compound & space group & system & theory & work function [eV] \\
\hline
zirconium oxide Zr₃O & R-3m & (10-10) surface plane & PBEsol & 3.99 \\
potassium vanadium sulfide K₂V₂S₅ & C2/c & (20-1) surface plane & r2SCAN+rVV10 & 4.61 \\
divanadium phosphide (100) surface & Pnnm & - & r2SCAN & 4.61 \\
iron palladium zinc phosphide FePd₂ZnP & P4/nmm & (102) surface plane & r2SCAN & 4.16 \\
intermetallic FePd₆Au (001) surface & C2/m & - & r2SCAN & 4.95 \\
cobalt silicide Co₃Si & Cmcm & (010) surface plane & PBEsol & 4.84 \\
Li4Pm2TlAl & R-3m & (01-12) surface & r2SCAN & 2.49 \\
Be₄BP (001) surface & Pnma & - & r2SCAN & 3.69 \\